Calculated properties

At the DFT (r2SCAN) level, Sc$_4$CoRh$_2$Ga (space group R$\bar{3}$m, #166) shows an electrons per atom (filled shells, Sc 3d) of 1.8, a band centre from the Fermi level (filled shells, Sc 3d) of -2.18 eV, an electrons per atom (filled shells, Co 3d) of 7.8, a band centre from the Fermi level (filled shells, Co 3d) of -2.07 eV, an electrons per atom (filled shells, Rh 4d) of 8.4 and a band centre from the Fermi level (filled shells, Rh 4d) of -2.80 eV.
At the DFT (r2SCAN) level, Mn2Ni9In (space group P4/mmm) shows an electrons per atom (filled shells, Mn 3d) of 5.7, a band centre from the Fermi level (filled shells, Mn 3d) of -2.56 eV, an electrons per atom (filled shells, Ni 3d) of 8.8, a band centre from the Fermi level (filled shells, Ni 3d) of -2.00 eV, an electrons per atom (filled shells, In 5s) of 1.3 and a band centre from the Fermi level (filled shells, In 5s) of -6.81 eV.
At the DFT (r2SCAN) level, MgMn$_{10}$N$_8$ (space group C2/m, #12) shows an electrons per atom (filled shells, Mn 3d) of 5.3, a band centre from the Fermi level (filled shells, Mn 3d) of -3.69 eV, an electrons per atom (filled shells, N 2p) of 4.4 and a band centre from the Fermi level (filled shells, N 2p) of -5.30 eV.
According to r²SCAN+rVV10, C15H13CdN3O5S (space group P-1) has an electrons per atom (filled shells, C 2p) of 2.8, a band centre from the valence band top (filled shells, C 2p) of -4.86 eV, an electrons per atom (filled shells, O 2p) of 5.0, a band centre from the valence band top (filled shells, O 2p) of -2.86 eV, an electrons per atom (filled shells, S 3p) of 1.2 and a band centre from the valence band top (filled shells, S 3p) of -6.02 eV.
At the DFT (r2SCAN) level, Mo$_2$Rh$_5$Pt$_5$ (space group C2/m, #12) shows an electrons per atom (filled shells, Mo 4d) of 5.0, a band centre from the Fermi level (filled shells, Mo 4d) of -3.49 eV, an electrons per atom (filled shells, Rh 4d) of 8.2, a band centre from the Fermi level (filled shells, Rh 4d) of -3.06 eV, an electrons per atom (filled shells, Pt 5d) of 8.8 and a band centre from the Fermi level (filled shells, Pt 5d) of -3.92 eV.
At the DFT (r2SCAN) level, MoRu6Ga5 (space group Immm) shows an electrons per atom (filled shells, Ga 4p) of 2.1 and a band centre from the Fermi level (filled shells, Ga 4p) of -4.01 eV.
According to r²SCAN+U, TlFePuO$_6$ (space group C2/c, #15) has an electrons per atom (filled shells, Pu 6d) of 1.6, a band centre from the valence band top (filled shells, Pu 6d) of -3.90 eV, an electrons per atom (filled shells, Pu 5f) of 4.7, a band centre from the valence band top (filled shells, Pu 5f) of -1.98 eV, an electrons per atom (filled shells, O 2p) of 4.7 and a band centre from the valence band top (filled shells, O 2p) of -2.70 eV.
According to r²SCAN+rVV10, Rb$_4$Zn$_7$As$_7$ (space group Cmcm, #63) has an electrons per atom (filled shells, Rb 4p) of 6.0, a band centre from the Fermi level (filled shells, Rb 4p) of -11.87 eV, an electrons per atom (filled shells, Zn 3d) of 10, a band centre from the Fermi level (filled shells, Zn 3d) of -7.19 eV, an electrons per atom (filled shells, As 4s) of 1.8 and a band centre from the Fermi level (filled shells, As 4s) of -10.51 eV.
According to r²SCAN+rVV10, Au3F8 (space group P21/c) has an electrons per atom (filled shells, Au 5d) of 8.8, a band centre from the valence band top (filled shells, Au 5d) of -2.92 eV, an electrons per atom (filled shells, F 2p) of 5.5 and a band centre from the valence band top (filled shells, F 2p) of -3.85 eV.
At the DFT (r2SCAN) level, ZrNb$_3$Ru$_4$ (space group Pmmm, #47) shows an electrons per atom (filled shells, Zr 4d) of 2.9, a band centre from the Fermi level (filled shells, Zr 4d) of -3.35 eV, an electrons per atom (filled shells, Nb 4d) of 4.0, a band centre from the Fermi level (filled shells, Nb 4d) of -3.40 eV, an electrons per atom (filled shells, Ru 4d) of 7.3 and a band centre from the Fermi level (filled shells, Ru 4d) of -3.36 eV.
According to DFT (r2SCAN), SrCu$_2$ZnGa (space group Imm2, #44) has an electrons per atom (filled shells, Cu 3d) of 9.8, a band centre from the Fermi level (filled shells, Cu 3d) of -2.95 eV, an electrons per atom (filled shells, Zn 3d) of 10, a band centre from the Fermi level (filled shells, Zn 3d) of -7.39 eV, an electrons per atom (filled shells, Ga 4s) of 1.6 and a band centre from the Fermi level (filled shells, Ga 4s) of -6.16 eV.
At the r²SCAN+U level, NaPu2F7 (space group R-3m) shows an electrons per atom (filled shells, Pu 6d) of 0.9, a band centre from the valence band top (filled shells, Pu 6d) of -6.15 eV, an electrons per atom (filled shells, Pu 5f) of 5.2, a band centre from the valence band top (filled shells, Pu 5f) of -0.48 eV, an electrons per atom (filled shells, F 2p) of 5.5 and a band centre from the valence band top (filled shells, F 2p) of -5.31 eV.
According to DFT (r2SCAN), La$_2$Pd$_4$AuAl$_3$ (space group P$\bar{4}$m2, #115) has an electrons per atom (filled shells, Au 5d) of 9.6, a band centre from the Fermi level (filled shells, Au 5d) of -4.76 eV, an electrons per atom (filled shells, Al 3p) of 2.0 and a band centre from the Fermi level (filled shells, Al 3p) of -2.73 eV.
At the r²SCAN+U level, NaPu₄Cl₁₀ (space group #87) shows an electrons per atom (filled shells, Pu 6d) of 1.0, a band centre from the Fermi level (filled shells, Pu 6d) of -6.07 eV, an electrons per atom (filled shells, Pu 5f) of 5.8, a band centre from the Fermi level (filled shells, Pu 5f) of -0.89 eV, an electrons per atom (filled shells, Cl 3p) of 5.4 and a band centre from the Fermi level (filled shells, Cl 3p) of -5.58 eV.
According to DFT (r2SCAN), MnNiRuZn (space group P4mm, #99) has an electrons per atom (filled shells, Mn 3d) of 5.6, a band centre from the Fermi level (filled shells, Mn 3d) of -2.83 eV, an electrons per atom (filled shells, Ni 3d) of 8.9, a band centre from the Fermi level (filled shells, Ni 3d) of -2.14 eV, an electrons per atom (filled shells, Ru 4d) of 7.6 and a band centre from the Fermi level (filled shells, Ru 4d) of -2.58 eV.
According to r²SCAN+rVV10, C$_{12}$H$_{14}$N$_8$S$_2$ (space group C2/c, #15) has an electrons per atom (filled shells, S 3p) of 3.9 and a band centre from the valence band top (filled shells, S 3p) of -2.88 eV.